Computed values

crystal & case & theory & remark & forward barrier E_a,fwd, referenced to the adsorbed reactant [eV] \\
\hline
SiCH3(a) → CH3(a) + Si(a) on the Mo(110) surface with a preadsorbed carbon density of 12.5 atoms/nm² & supercell area of 1.12 nm² & r2SCAN+rVV10//rev-vdW-DF2 & the same calculation in rev-vdW-DF2 missed its lab check on clean surfaces' barriers; the surface itself rearranges; the layer rearranges into a lower form than its reference; the layer has a lower arrangement that the search missed; the barrier may be too high, as the path starts above the reactants' lowest state; counts from the reactant's rearranged layer; the top may be too high, as its layer is in a higher form than the reactant's; may include a further rebuilding of the surface; the barrier may be too low, as DFT didn't follow the whole path & 1.85 \\